## amorphous InGaZnO4 of low density (5.24 g/cm³), O atom (bonded to 2 In and 1 Ga; 2.83 Å from the defect) at an O vacancy holding one H (charge -1; as H on metal; the missing O was bonded to 2 In and 2 Zn; nearest metals Zn at 2.1 Å, In at 2.2 Å, In at 2.3 Å, Zn at 2.3 Å and Ga at 3.4 Å)
r2SCAN results
remark: not checked against measurements; a learned potential made the glass; it may ionize in a larger cell; metals trap two of the electrons, and in HSE06 such forms are almost never as stable as charge +1; without the cell's charged background, about 0.2 eV higher per unit of positive charge; with the core hole its sign may differ
initial-state O 1s core-level binding energy shift relative to the O average in the defect-free film: 0.22 eV
initial-state O 1s core-level binding energy shift relative to the same atom in the defect-free structure: -0.05 eV

## am-In2O3, O atom (bonded to 4 In; 3.47 Å from the defect) at interstitial H (charge +1; as a hydroxyl; nearest metals In at 2.5 Å, In at 2.6 Å, In at 2.9 Å, In at 3.1 Å and In at 3.3 Å)
r2SCAN results
remark: not checked against measurements; a learned potential made the glass; the structure isn't a minimum in HSE06; without the cell's charged background, about 0.2 eV higher per unit of positive charge; with the core hole its sign may differ
initial-state O 1s core-level binding energy shift relative to the O average in the defect-free film: -0.04 eV
initial-state O 1s core-level binding energy shift relative to the same atom in the defect-free structure: -0.02 eV

## amorphous Ga-Zn mixed oxide with a molar Ga-to-Zn ratio of 2:1, O atom (bonded to 3 Ga; 2.88 Å from the defect) at an O vacancy holding two H (charge 0; as two H on metals; the missing O was bonded to 3 Ga; nearest metals Ga at 1.9 Å, Ga at 2.0 Å, Ga at 2.4 Å, Ga at 3.3 Å and Ga at 3.4 Å)
r2SCAN results
remark: not checked against measurements; a learned potential made the glass; with the core hole its sign may differ
initial-state O 1s core-level binding energy shift relative to the O average in the defect-free film: 0.30 eV
initial-state O 1s core-level binding energy shift relative to the same atom in the defect-free structure: 0.02 eV

## amorphous In-Ga-Zn oxide (In:Ga:Zn = 5:1:6), O atom (bonded to 2 In and 2 Zn; 3.41 Å from the defect) at an O vacancy (charge 0; the missing O was bonded to 1 In and 3 Zn; nearest metals In at 1.5 Å, Zn at 1.8 Å, Zn at 1.9 Å, Zn at 2.6 Å and Zn at 3.0 Å)
r2SCAN results
remark: not checked against measurements; a learned potential made the glass; with the core hole its sign may differ
initial-state O 1s core-level binding energy shift relative to the O average in the defect-free film: -0.06 eV
initial-state O 1s core-level binding energy shift relative to the same atom in the defect-free structure: 0.03 eV

## amorphous In-Zn mixed oxide with a molar In-to-Zn ratio of 1:3, O atom (bonded to 2 In and 1 Zn; 3.23 Å from the defect) at interstitial H (charge -1; as H on metal; nearest metals Zn at 1.7 Å, In at 1.9 Å, Zn at 2.6 Å, Zn at 2.8 Å and Zn at 3.2 Å)
r2SCAN results
remark: not checked against measurements; a learned potential made the glass; usually not the lowest form at this charge; without the cell's charged background, about 0.2 eV higher per unit of positive charge; with the core hole its sign may differ
initial-state O 1s core-level binding energy shift relative to the O average in the defect-free film: -0.21 eV
initial-state O 1s core-level binding energy shift relative to the same atom in the defect-free structure: 0.09 eV

## In-Ga-Zn oxide (amorphous, 3:1:1 metal atomic ratio), O atom (bonded to 3 In and 1 Zn; 3.50 Å from the defect) at an O vacancy (charge 0; the missing O was bonded to 3 In; nearest metals In at 1.7 Å, In at 1.8 Å, In at 2.2 Å, In at 3.2 Å and Ga at 3.6 Å)
r2SCAN results
remark: not checked against measurements; a learned potential made the glass; with the core hole its sign may differ
initial-state O 1s core-level binding energy shift relative to the O average in the defect-free film: 0.33 eV
initial-state O 1s core-level binding energy shift relative to the same atom in the defect-free structure: -0.14 eV

## amorphous In-Zn mixed oxide with a molar In-to-Zn ratio of 1:5, O atom (bonded to 3 Zn; to 1 In and 3 Zn without the defect; 2.88 Å from the defect) at interstitial H (charge -1; as a hydroxyl; nearest metals In at 2.3 Å, Zn at 2.4 Å, Zn at 2.5 Å, Zn at 2.5 Å and Zn at 2.6 Å)
r2SCAN results
remark: not checked against measurements; a learned potential made the glass; metals trap two of the electrons, and in HSE06 such forms are almost never as stable as charge +1; without the cell's charged background, about 0.2 eV higher per unit of positive charge; with the core hole its sign may differ
initial-state O 1s core-level binding energy shift relative to the O average in the defect-free film: -0.02 eV
initial-state O 1s core-level binding energy shift relative to the same atom in the defect-free structure: -0.47 eV

## amorphous In-Ga mixed oxide with a molar In-to-Ga ratio of 1:5, O atom (bonded to 1 In and 2 Ga; 3.82 Å from the defect) at an O vacancy (charge 0; the missing O was bonded to 2 In and 2 Ga; nearest metals In at 2.0 Å, In at 2.0 Å, Ga at 2.1 Å, Ga at 2.5 Å and Ga at 3.1 Å)
r2SCAN results
remark: not checked against measurements; a learned potential made the glass; with the core hole its sign may differ
initial-state O 1s core-level binding energy shift relative to the O average in the defect-free film: -0.20 eV
initial-state O 1s core-level binding energy shift relative to the same atom in the defect-free structure: -0.15 eV

## amorphous Ga-Zn mixed oxide with a molar Ga-to-Zn ratio of 1:1, O atom (bonded to 1 Ga and 2 Zn; to 2 Ga and 1 Zn without the defect; 1.66 Å from the defect) at an O vacancy (charge +2; the missing O was bonded to 1 Ga and 2 Zn; nearest metals Ga at 1.8 Å, Zn at 2.1 Å, Zn at 2.2 Å, Ga at 3.2 Å and Zn at 3.5 Å)
r2SCAN results
remark: not checked against measurements; a learned potential made the glass; without the cell's charged background, about 0.2 eV higher per unit of positive charge; with the core hole its sign may differ
initial-state O 1s core-level binding energy shift relative to the O average in the defect-free film: 0.20 eV
initial-state O 1s core-level binding energy shift relative to the same atom in the defect-free structure: -0.26 eV

## In-Ga-Zn oxide (amorphous, 1:3:6 metal atomic ratio), O atom (neighbours Zn at 1.88 Å (which has 4 O), Zn at 1.97 Å (5 O), Zn at 2.01 Å (4 O), Ga at 2.15 Å (5 O); 3.74 Å from the defect) at interstitial H (charge -1; as H on metal; nearest metals Zn at 1.6 Å, Zn at 1.7 Å, Zn at 2.7 Å, Zn at 3.0 Å and Zn at 3.0 Å)
r2SCAN results
remark: not checked against measurements; a learned potential made the glass; usually not the lowest form at this charge; without the cell's charged background, about 0.2 eV higher per unit of positive charge; with the core hole its sign may differ
initial-state O 1s core-level binding energy shift relative to the O average in the defect-free film: -0.46 eV
initial-state O 1s core-level binding energy shift relative to the same atom in the defect-free structure: -0.52 eV

## am-Ga2O3, O atom (bonded to 3 Ga; 3.93 Å from the defect) at an O vacancy (charge 0; the missing O was bonded to 3 Ga; nearest metals Ga at 1.4 Å, Ga at 1.6 Å, Ga at 2.1 Å, Ga at 3.0 Å and Ga at 3.4 Å)
r2SCAN results
remark: not checked against measurements; a learned potential made the glass; with the core hole its sign may differ
initial-state O 1s core-level binding energy shift relative to the O average in the defect-free film: 0.10 eV
initial-state O 1s core-level binding energy shift relative to the same atom in the defect-free structure: 0.21 eV

## amorphous In-Ga mixed oxide with a molar In-to-Ga ratio of 1:1, O atom (bonded to 3 In; 3.97 Å from the defect) at interstitial H (charge +1; as a hydroxyl; nearest metals In at 2.7 Å, In at 2.7 Å, In at 2.7 Å, Ga at 3.0 Å and In at 3.3 Å)
r2SCAN results
remark: not checked against measurements; a learned potential made the glass; without the cell's charged background, about 0.2 eV higher per unit of positive charge; with the core hole its sign may differ
initial-state O 1s core-level binding energy shift relative to the O average in the defect-free film: -0.43 eV
initial-state O 1s core-level binding energy shift relative to the same atom in the defect-free structure: -0.18 eV

## amorphous In-Ga-Zn oxide (In:Ga:Zn = 1:1:2), O atom (bonded to 1 In, 1 Ga and 2 Zn; to 1 In, 1 Ga and 1 Zn without the defect; 3.56 Å from the defect) at interstitial H (charge -1; as a hydroxyl; nearest metals Zn at 2.4 Å, Zn at 2.5 Å, Zn at 2.6 Å, In at 2.8 Å and Zn at 3.1 Å)
r2SCAN results
remark: not checked against measurements; a learned potential made the glass; it may ionize in a larger cell; metals trap two of the electrons, and in HSE06 such forms are almost never as stable as charge +1; without the cell's charged background, about 0.2 eV higher per unit of positive charge; with the core hole its sign may differ
initial-state O 1s core-level binding energy shift relative to the O average in the defect-free film: 0.01 eV
initial-state O 1s core-level binding energy shift relative to the same atom in the defect-free structure: 0.31 eV

## amorphous Ga-Zn mixed oxide with a molar Ga-to-Zn ratio of 5:1, O atom (bonded to 2 Ga and 1 Zn; 3.24 Å from the defect) at an O vacancy holding one H (charge -1; as H on metal; the missing O was bonded to 3 Ga; nearest metals Ga at 1.3 Å, Ga at 2.0 Å, Ga at 2.4 Å, Ga at 3.0 Å and Ga at 3.5 Å)
r2SCAN results
remark: not checked against measurements; a learned potential made the glass; metals trap two of the electrons, and in HSE06 such forms are almost never as stable as charge +1; without the cell's charged background, about 0.2 eV higher per unit of positive charge; with the core hole its sign may differ
initial-state O 1s core-level binding energy shift relative to the O average in the defect-free film: -0.03 eV
initial-state O 1s core-level binding energy shift relative to the same atom in the defect-free structure: 0.12 eV

## amorphous In-Zn mixed oxide with a molar In-to-Zn ratio of 1:1, O atom (bonded to 4 In; 3.35 Å from the defect) at interstitial H (charge -1; as H on metal; nearest metals In at 1.7 Å, In at 1.9 Å, In at 2.7 Å, In at 2.8 Å and In at 3.4 Å)
r2SCAN results
remark: not checked against measurements; a learned potential made the glass; usually not the lowest form at this charge; without the cell's charged background, about 0.2 eV higher per unit of positive charge; with the core hole its sign may differ
initial-state O 1s core-level binding energy shift relative to the O average in the defect-free film: 0.53 eV
initial-state O 1s core-level binding energy shift relative to the same atom in the defect-free structure: -0.11 eV

## In-Ga-Zn oxide (amorphous, 1:3:2 metal atomic ratio), O atom (bonded to 2 Ga and 1 Zn; to 2 Ga and 2 Zn without the defect; 3.30 Å from the defect) at an O vacancy holding one H (charge -1; as H on metal; the missing O was bonded to 3 Ga and 1 Zn; nearest metals Ga at 2.0 Å, Ga at 2.2 Å, Ga at 2.4 Å, Zn at 2.4 Å and Ga at 3.0 Å)
r2SCAN results
remark: not checked against measurements; a learned potential made the glass; it may ionize in a larger cell; metals trap two of the electrons, and in HSE06 such forms are almost never as stable as charge +1; includes a lasting rearrangement of the glass; without the cell's charged background, about 0.2 eV higher per unit of positive charge; with the core hole its sign may differ
initial-state O 1s core-level binding energy shift relative to the O average in the defect-free film: -0.01 eV
initial-state O 1s core-level binding energy shift relative to the same atom in the defect-free structure: -0.02 eV

## amorphous In-Ga-Zn oxide (In:Ga:Zn = 2:1:2), O atom (bonded to 3 In; 3.59 Å from the defect) at an O vacancy holding one H (charge +1; as H on metal; the missing O was bonded to 1 In, 1 Ga and 1 Zn; nearest metals Ga at 1.6 Å, Zn at 2.0 Å, In at 2.4 Å, Zn at 3.5 Å and Zn at 3.7 Å)
r2SCAN results
remark: not checked against measurements; a learned potential made the glass; without the cell's charged background, about 0.2 eV higher per unit of positive charge; with the core hole its sign may differ
initial-state O 1s core-level binding energy shift relative to the O average in the defect-free film: -0.48 eV
initial-state O 1s core-level binding energy shift relative to the same atom in the defect-free structure: 0.22 eV

## In-Ga-Zn oxide (amorphous, 3:1:2 metal atomic ratio), O atom (bonded to 2 In and 2 Zn; 3.76 Å from the defect) at an O vacancy holding one H (charge -1; as H on metal; the missing O was bonded to 3 In; nearest metals In at 1.5 Å, In at 2.2 Å, Ga at 2.5 Å, In at 2.7 Å and In at 3.5 Å)
r2SCAN results
remark: not checked against measurements; a learned potential made the glass; it may ionize in a larger cell; metals trap two of the electrons, and in HSE06 such forms are almost never as stable as charge +1; includes a lasting rearrangement of the glass; without the cell's charged background, about 0.2 eV higher per unit of positive charge; with the core hole its sign may differ
initial-state O 1s core-level binding energy shift relative to the O average in the defect-free film: -0.11 eV
initial-state O 1s core-level binding energy shift relative to the same atom in the defect-free structure: 0.04 eV

## amorphous In-Ga-Zn oxide (In:Ga:Zn = 4:1:1), O atom (bonded to 3 In and 1 Ga; 2.83 Å from the defect) at an O vacancy (charge +2; the missing O was bonded to 3 In and 1 Zn; nearest metals In at 2.4 Å, In at 2.4 Å, In at 2.5 Å, Zn at 2.5 Å and Zn at 3.2 Å)
r2SCAN results
remark: not checked against measurements; a learned potential made the glass; without the cell's charged background, about 0.2 eV higher per unit of positive charge; with the core hole its sign may differ
initial-state O 1s core-level binding energy shift relative to the O average in the defect-free film: 0.26 eV
initial-state O 1s core-level binding energy shift relative to the same atom in the defect-free structure: 0.12 eV

## In-Ga-Zn oxide (amorphous, 4:2:3 metal atomic ratio), O atom (bonded to 1 In and 2 Ga; 1.68 Å from the defect) at interstitial H (charge +1; as a hydroxyl; nearest metals Zn at 2.3 Å, Zn at 2.4 Å, In at 2.7 Å, In at 2.8 Å and Ga at 2.9 Å)
r2SCAN results
remark: not checked against measurements; a learned potential made the glass; the structure isn't a minimum in HSE06; includes a lasting rearrangement of the glass; without the cell's charged background, about 0.2 eV higher per unit of positive charge; with the core hole its sign may differ
initial-state O 1s core-level binding energy shift relative to the O average in the defect-free film: 0.42 eV
initial-state O 1s core-level binding energy shift relative to the same atom in the defect-free structure: 0.32 eV

## In-Ga-Zn oxide (amorphous, 2:1:1 metal atomic ratio), O atom (bonded to 3 In; 3.04 Å from the defect) at interstitial H (charge -1; as H on metal; nearest metals In at 1.9 Å, In at 1.9 Å, In at 2.9 Å, Zn at 3.3 Å and Ga at 3.4 Å)
r2SCAN results
remark: not checked against measurements; a learned potential made the glass; usually not the lowest form at this charge; without the cell's charged background, about 0.2 eV higher per unit of positive charge; with the core hole its sign may differ
initial-state O 1s core-level binding energy shift relative to the O average in the defect-free film: -0.61 eV
initial-state O 1s core-level binding energy shift relative to the same atom in the defect-free structure: 0.23 eV

## amorphous In-Ga-Zn oxide (In:Ga:Zn = 2:3:1), O atom (bonded to 2 Ga and 1 Zn; 3.33 Å from the defect) at an O vacancy (charge +2; the missing O was bonded to 1 In and 2 Ga; nearest metals Ga at 2.2 Å, In at 2.3 Å, Ga at 2.4 Å, Ga at 3.4 Å and Zn at 3.5 Å)
r2SCAN results
remark: not checked against measurements; a learned potential made the glass; without the cell's charged background, about 0.2 eV higher per unit of positive charge; with the core hole its sign may differ
initial-state O 1s core-level binding energy shift relative to the O average in the defect-free film: -0.17 eV
initial-state O 1s core-level binding energy shift relative to the same atom in the defect-free structure: 0.18 eV

## In-Ga-Zn oxide (amorphous, 1:2:1 metal atomic ratio), O atom (bonded to 1 In, 2 Ga and 1 Zn; 3.89 Å from the defect) at interstitial H (charge -1; as a hydroxyl; nearest metals Ga at 2.3 Å, In at 2.4 Å, Ga at 2.6 Å, Zn at 2.6 Å and In at 2.6 Å)
r2SCAN results
remark: not checked against measurements; a learned potential made the glass; metals trap two of the electrons, and in HSE06 such forms are almost never as stable as charge +1; includes a lasting rearrangement of the glass; without the cell's charged background, about 0.2 eV higher per unit of positive charge; with the core hole its sign may differ
initial-state O 1s core-level binding energy shift relative to the O average in the defect-free film: 0.11 eV
initial-state O 1s core-level binding energy shift relative to the same atom in the defect-free structure: -0.04 eV

## amorphous Ga-Zn mixed oxide with a molar Ga-to-Zn ratio of 1:2, O atom (bonded to 4 Zn; 3.96 Å from the defect) at interstitial H (charge +1; as a hydroxyl; nearest metals Zn at 2.5 Å, Zn at 2.5 Å, Zn at 2.7 Å, Zn at 2.9 Å and Zn at 3.2 Å)
r2SCAN results
remark: not checked against measurements; a learned potential made the glass; includes a lasting rearrangement of the glass; without the cell's charged background, about 0.2 eV higher per unit of positive charge; with the core hole its sign may differ
initial-state O 1s core-level binding energy shift relative to the O average in the defect-free film: -0.21 eV
initial-state O 1s core-level binding energy shift relative to the same atom in the defect-free structure: -0.04 eV